First-principles data

Task: estimate the PBEsol on r²SCAN geometries result for dissolved Fe in OsAl in Pm-3m (rich limits set by the pure elements or spontaneous vacancies, ignoring other compounds) (remark: the same calculation in r2SCAN missed its lab check).
Answer: Q (V_Al mechanism, equilibrium, Os-rich, from the most stable site) 6.58 eV and equilibrium activation energy Q for diffusion via Al vacancies in the Al-rich limit, measured from its lowest-energy site 8.63 eV